DFT results

compound	case	functional	remark	result
a-SiO$_2$ (4.1 F/nm²)	etch step (*O)2SiF2 + CH3F(g) → (*O)SiF3 + *OCH3 (CH3F breaking the Si-O back bond), reacting Si: initial d(Si-F) = 1.56, 1.58 Å, d(Si-O) = 1.60, 1.61 Å, 1.61 Å bond broken, 1.45 nm² supercell	r2SCAN+rVV10	one patch of a glass that a learned potential made; one site of one small amorphous model; the surface is metastable, as it has a lower form; charges from the smooth valence density	net atomic charge of the reacting O in the TS from Bader analysis -1.52 e; net atomic charge of the reacting Si in the TS from Bader analysis 3.29 e; net atomic charge of the reacting C in the TS from Bader analysis 0.08 e; net atomic charge of the reacting F in the TS from Bader analysis -0.76 e
a-HfO$_2$ with a surface OH coverage of 6.7 per nm²	reaction O-[C4H12NSi]* + HfCl4 → O-HfCl3* + [C4H12NSi]Cl at a full inhibitor layer of bis(dimethylamino)dimethylsilane (bound by SiMe2(NMe2)2 + H* → SiC4H12N* + C2H7N; 1.7 per nm²), surface cell area 1.19 nm²	r2SCAN+rVV10	an unconfirmed saddle; one patch of a glass that a learned potential made	partial charge of the reacting O atom at the transition state from Bader analysis -1.36 e; partial charge of the reacting Si atom at the transition state from Bader analysis 2.94 e; partial charge of the reacting Hf atom at the transition state from Bader analysis 2.48 e; partial charge of the reacting Cl atom at the transition state from Bader analysis -0.70 e
amorphous Al2O3 with 7.2 OH per nm²	reaction O-H* + HfI4 → O-HfI3* + HI, 1.11 nm² cell	r2SCAN+rVV10	one patch of a glass that a learned potential made; other bonds change too; the slab has a lower form	partial charge of the reacting O atom at the transition state from Bader analysis -1.37 e; partial charge of the reacting H atom at the transition state from Bader analysis 0.20 e; partial charge of the reacting Hf atom at the transition state from Bader analysis 2.32 e; partial charge of the reacting I atom at the transition state from Bader analysis -0.24 e
a-Ta$_2$O$_5$ with a surface OH coverage of 4.7 per nm²	reaction O-H* + SiMe3(NMe2) → O-SiMe3* + HNMe2 (SiMe3(NMe2) = (dimethylamino)trimethylsilane), surface cell area 1.27 nm²	r2SCAN+rVV10	one patch of a glass that a learned potential made; the slab has a lower form	partial charge of the reacting O atom at the transition state from Bader analysis -1.30 e; partial charge of the reacting H atom at the transition state from Bader analysis 0.40 e; partial charge of the reacting Si atom at the transition state from Bader analysis 2.99 e; partial charge of the reacting N atom at the transition state from Bader analysis -1.16 e
hydroxylated β-Ga2O3(010), with 5.8 terminal OH and 5.8 bridging OH per nm²	reaction O-H* + (O)2GaEt* → (O)3Ga* + C2H6 (later ligand exchange; following O-H* + GaEt3 → O-GaEt2* + C2H6 and then O-H* + O-GaEt2* → (O)2GaEt* + C2H6; the grafted Ga is bonded to two O and two OH of the surface), 1.37 nm² cell	r2SCAN+rVV10	-	QTAIM (Bader) charge of the reacting O atom at the transition state -1.28 e; QTAIM (Bader) charge of the reacting H atom at the transition state 0.41 e; QTAIM (Bader) charge of the reacting Ga atom at the transition state 1.91 e; QTAIM (Bader) charge of the reacting C atom at the transition state -0.42 e
OH-terminated amorphous InGaZnO$_4$ (6.9 OH/nm²)	reaction O-H* + O-SiH3* → (O)2SiH2* + H2 (later ligand exchange; following O-H* + SiH3(NiPr2) → O-SiH3* + HNiPr2; the grafted Si is bonded to one O of the surface), 1.16 nm² supercell	r2SCAN+rVV10	one patch of a glass that a learned potential made	QTAIM (Bader) charge of the reacting O atom at the transition state -1.43 e; QTAIM (Bader) charge of the reacting Si atom at the transition state 3.01 e